Calculated properties

hexagonal CaZnSn (P6_3/mmc); DFT (r2SCAN); formation energy from the elements -0.57 eV per atom